DFT results

baddeleyite-type HfO₂, Lu-Ti pair (Lu_Hf–Ti_Hf), charge +2, spin 3/2, about C1 symmetry, nucleus: Hf with 7 O at 2.03 to 2.29 Å, 2.29 Å from the atom with the most spin by PBEsol on HSE06 geometries -> spin density integrated over the atom's Voronoi cell -0.016 electrons